Simulation summary

Calculations on Ga on As's site next to Mg on Ga's site in zinc-blende GaAs (F-43m) (charge -1, atom: As with 3 Ga at 2.43 to 2.44 Å and 1 Mg at 2.52 Å, 2.5 Å from the defect) with PBEsol ΔSCF on r2SCAN geometries (remark: such values missed their lab check; one k-point can split like atoms by about 0.3 eV) yield an As 3d core-level shift relative to the perfect crystal of -0.52 eV.
Calculations on a Ga atom (bonded to 4 O at 1.81 to 1.87 Å) (the lower in coupling of 2 such) in amorphous In-Ga mixed oxide with a molar In-to-Ga ratio of 1:5 (quenched structure 6, no defects) with r2SCAN with semicore states (remark: such values missed their lab check; a learned potential made the glass) yield a ⁷¹Ga NMR quadrupolar coupling parameter C_Q of -16.5 MHz.
Calculations on vacancy-assisted diffusion of substitutional Co on Ta sites in cubic Ta (elemental tantalum) (Im$\bar{3}$m, #229) (path: the lowest for long-range travel) with PBEsol (remark: this method missed its lab check) yield a migration barrier at a hydrostatic volumetric strain of +1.5% of 1.577 eV, a lowest migration barrier over all orientations under +2% biaxial strain in the (110) plane of 1.495 eV, a diffusion barrier for the most favourable orientation under uniaxial [100] loading, strain -1% of 1.637 eV and a diffusion barrier for the most favourable orientation under uniaxial [100] loading, strain +1% of 1.622 eV.
With r2SCAN+rVV10, we obtain for the removal of one surface atom as Ir(g) on clean Ir(111) surface after uptake of 5.2 O atoms/nm² (surface unit cell of 0.76 nm²) (remark: not checked against measurements; an upper bound) an energy of removal at the most favourable site found, using surface ligands where any are needed of 8.67 eV.
With HSE06 (relaxed in HSE06), we obtain for a single absorbed water molecule in amorphous Ga$_2$O$_3$ (as H2O or 2 OH) (electron chemical potential at the conduction band bottom, against H2O vapour) (remark: a learned potential made the glass; not checked against measurements, and a related check on crystals missed; without dispersion) a σ(E$_f$) over sites next to voids, two-hydroxyl form, q = 0 of 0.52 eV and a σ(E$_f$) over sites next to voids, molecular form, q = 0 of 0.43 eV.
With r2SCAN+rVV10, we obtain for Ba-deficient perovskite BaTiO$_3$ with 1 Ba-site vacancy and 2 Ba-site Nd per 8 f.u. (stress-free P4mm structure, most stable ordering found, pseudocubic frame with a ≤ b ≤ c) (remark: not checked against measurements) a lattice parameter a of 3.923 angstrom, a b lattice parameter of 3.923 angstrom, a cell parameter along the c axis of 3.994 angstrom, a cell volume divided by the number of formula units of 61.46 Å3 and a mean octahedron–anion–octahedron bond angle of 169.9 deg.
Calculations on a free-standing (111) slab, 3.01 nm thick, of tetragonal TiAl (titanium monoaluminide) (P4/mmm, #123) (13 atomic layers thick, indices refer to the four-atom unit cell) with RPBE on rescaled r2SCAN geometries (remark: this method missed its lab check on elements' work functions) yield a Φ of 4.20 eV.
With LC-ωPBE-D3(BJ)/SMD//B3LYP-D4, we obtain for the oxidation of the Si–Ge bond in SiH$_3$-GeH$_3$ (a cluster model of SiGe) by aqueous H$_2$O$_2$ in the presence of F⁻ (3 more explicit waters, c(etchant) = 1 mol/L, etchant preassembled, oxidation in multiple steps) (remark: this method missed its lab check; ωB97M-V's barriers for Ge and SiGe are far above those from measured etch rates) an overall free-energy barrier ΔG‡ (25 °C, largest climb from the reactants or any earlier minimum) of 126.4 kJ/mol and a base-10 logarithm of the per-bond Eyring rate in s⁻¹ at 25 °C and a pre-associated etchant concentration of 1 mol L⁻¹ of -9.4.
With PBE0-D3(BJ)//ωB97X-D3(BJ), we obtain for the gas-phase dissociation Pt(MeCp)HMe2 → Pt(MeCp)HMe + CH3 (remark: not checked against measurements) a bond dissociation energy (BDE) at 0 K of 2.28 eV.
Calculations on vacancy-mediated Mn diffusion in tetragonal MoSi$_2$ (moly disilicide) (I4/mmm, #139) (at a Mo lattice site with a paired Mo vacancy, rich limits bounded by the pure elements or by spontaneously forming vacancies, no competing compounds included) with RPBE on r2SCAN geometries (remark: the same calculation in r2SCAN missed its lab check; may not be converged with the cell's size; an upper bound; a lower path may be missing; diffusion in real samples may be far faster) yield an activation energy for diffusion including vacancy formation in the molybdenum-rich limit of 9.27 eV and an activation energy for diffusion including vacancy formation in the silicon-rich limit of 7.89 eV.
Calculations on gaseous AlBr3(py) (name: tribromo(pyridine)aluminium) with binary-encounter-Bethe (BEB) theory on G0W0 levels//ωB97X-D3(BJ) (remark: not checked against measurements) yield a rate coefficient for ionization by electron impact (Maxwell–Boltzmann distribution, k_BT_e = 2 eV) of 9.6e-16 m³/s, a rate coefficient for ionization by electron impact (Maxwell–Boltzmann distribution, k_BT_e = 3 eV) of 7.6e-15 m³/s, a rate coefficient for ionization by electron impact (Maxwell–Boltzmann distribution, k_BT_e = 5 eV) of 4.6e-14 m³/s and a rate coefficient for ionization by electron impact (Maxwell–Boltzmann distribution, k_BT_e = 10 eV) of 2.2e-13 m³/s.
Calculations on the F$_{\mathrm{i}}$–Mg$_{\mathrm{Si}}$ pair in 4H-carborundum (P6$_3$mc, #186) (4H polytype, charge +1, C1 but nearly Cs symmetry, local vibrational mode: the 3rd highest of 5, mostly of atoms other than the defect's F and Mg, in a phonon gap) with RPBE at r2SCAN's lattice (remark: its lab check passed, but had no case like this; the ground state's spin is unsure) yield a harm. freq. of 662 1/cm.
With HSE06, we obtain for missing N atom near the interface of an Al$_2$O$_3$ film on Al$_{0.25}$Ga$_{0.75}$N(0001) (3.5 Å into Al$_{0.25}$Ga$_{0.75}$N from interface 2, N-polarity (000$\bar{1}$) face of Al$_{0.25}$Ga$_{0.75}$N touching Al$_2$O$_3$, 4 bonds to Ga) (remark: one site in one model; not converged with the cell's size; this method missed its lab check) an energy of the +3/+1 transition level relative to the valence-band edge of Al$_{0.25}$Ga$_{0.75}$N of 1.07 eV, an energy from the +3/+1 defect transition level up to the Al$_{0.25}$Ga$_{0.75}$N CBM of 2.65 eV, a (+3/+1) charge transition level above the VBM of amorphous Al$_2$O$_3$ of 2.10 eV and an E$_C$ − E$_t$ (+3/+1, a-Al$_2$O$_3$) of 3.33 eV.
With rev-vdW-DF2, we obtain for subsurface interstitial H under the Mo(111) surface (1.9 H atoms/nm², most stable site up to 2.15 Å deep) a Δz of H from the topmost clean-surface atoms (positive outward) of -2.79 angstrom, a distance between H and the closest Mo atom of 1.83 angstrom and a QTAIM charge of H of -0.46 e.
Calculations on a cluster of 2 nickel atoms on a silanized, (101)-oriented α-cristobalite SiO$_2$ substrate with 2.4 trimethylsilyloxy and 2.4 OH groups per square nanometre (most stable 3D or vertical isomer) with r2SCAN+rVV10 (remark: an atom lies within the surface) yield a shortest intracluster Ni–Ni distance of 2.10 angstrom, a distance to the nearest surface H atom of 1.85 angstrom, a sum of the Bader charges of the cluster atoms of 0.07 e, a net Hirshfeld spin moment of the cluster of 2.0 μ_B and an E$_{adh}$ (vs. isolated cluster at its as-adsorbed geometry, positive if bound) of 1.15 eV.
Calculations on polar orthorhombic HfO$_2$ (space group Pca2_1) with 6.25% of the cations replaced by Mg and 12.5% by Ta (stress-free, one Hf$_{26}$Ta$_4$Mg$_2$O$_{64}$ SQS, homogeneous ferroelectric reversal along the tetragonal-mediated path) with PBEsol (remark: not checked against measurements; the tetragonal structure is distorted) yield a switching barrier E$_b$ of 68.0 meV per formula unit, an energy offset of the reversed-polarization state from the starting state, without dopant migration of -7.2 meV per formula unit and a P$_{sp}$ (half the switching charge along c) of 53.1 μC/cm2.
With DD-RSH-CAM, we obtain for Pt$_{\mathrm{i}}$ in luzonite-type Ga$_3$AlAs$_4$ (ordered alloy) (remark: a lower state may be missing; spin-orbit coupling matters here, and is left out; less sure for a partly filled d or f shell; this method missed its lab check) a (0/+1) CTL above the VBM of 0.24 eV and a (0/+1) CTL below the CBM of 1.65 eV.
With r2SCAN+rVV10, we obtain for one N atom on free-standing graphene with a trivacancy (remark: not checked against measurements; roughly relaxed, and needn't be a minimum or a saddle) an energy relative to the free atom held at the neck of the widest channel of -3.27 eV.
Calculations on the reaction RhCl(PF3)* → RhCl* + PF3* on Rh(100) with rev-vdW-DF2 (remark: this method missed its lab check; an earlier saddle may be higher) yield a barrier height from the adsorbed reactant to the transition state of 0.12 eV.
With HSE06, we obtain for the W$_{\mathrm{Hf}}$–Si$_{\mathrm{Hf}}$ pair in monoclinic hafnium(IV) oxide (P2$_1$/c, #14) (total magnetic moment 1 μB for q = +1 and 2 μB for q = 0, metastable configuration at q = 0) (remark: such energies were too low in their lab check) a photon energy of vertical emission on electron capture at charge +1, if radiative of 0.74 eV and a vertical excitation energy from the defect level to the CBM, initial charge state 0 of 2.69 eV.
Calculations on a Cl atom (in Cl2Zr; bonded to Zr; one of 2 alike) of the adsorbed product of the step O-H* + O-ZrCl3* → (O)2ZrCl2* + HCl (earlier: ZrCl4 binds at O-H and loses Cl as HCl) on hydroxylated α-Al2O3(0001), with 15.3 bridging OH per nm² (coverage 0.73 per nm²) with r2SCAN+rVV10 (remark: the product may have lower forms) yield a length of the Cl–Zr bond of 2.50 angstrom and a height z (z = 0 at the top heavy atom of the adsorbate-free surface) of 2.9 angstrom.
With ωB97M-V/C-PCM//B3LYP-D4, we obtain for hydrolytic cleavage of the silicon–germanium bond of the SiGe model compound SiH(OH)$_2$-GeH$_3$ facilitated by aqueous H$_3$PO$_4$ (3 extra explicit H2O, [etchant] = 1 M, associative pathway) (remark: this method missed its lab check; the change with temperature is unreliable; ωB97M-V's barriers for Ge and SiGe are far above those from measured etch rates) a log10 of the pseudo-first-order Eyring rate constant per bond in s⁻¹ at 80 °C and 1 mol/L etchant of -1.5 and a log10 of the pseudo-first-order Eyring rate constant per bond in s⁻¹ at 160 °C and 1 mol/L etchant of -0.8.
Calculations on the gas-phase protolysis Cu(P(CH3)3)Cp + N2H4 → Cu(P(CH3)3)(NH2NH) + CpH with ωB97X-D3(BJ) yield a ΔS‡ (298 K, 1 bar, singlet path, vs. separated reactants) of -169.8 J/(mol K) and a change in zero-point energy on going from the free reactants to the singlet transition state of -5.3 kJ/mol.
Calculations on a surface Si atom (bonded to O and 2 Si, and to O of the adsorbate; 1.4 Å below the adsorbate-free surface's top heavy atom) beside reacted Co(CO)3(NO) (turned into C3HCoNO4 (with H from the slab, on Si)) on Si(100)-(2×1):H,OH with one of each on every dimer and all OH along the same edge of the row (adsorption density 0.85 nm⁻²) with HSE06 ΔSCF on r2SCAN+rVV10 geometries (remark: its lab check passed, but had no case like this; the surface is metastable, as it has a lower form; other products may be lower) yield a Si 2p3/2 BE (vs. E$_{vac}$ of the adsorbate-free surface, one-point calibration to experiment) of 105.30 eV and a Si 2p3/2 binding energy shift relative to the substrate peak of 1.61 eV.